First-principles data

gaseous LuCl⁻, doublet, anion of: lutetium monochloride / ωB97X-D3(BJ) (remark: more diffuse functions might bind the anion more) / Lu-Cl distance: 2.432 Å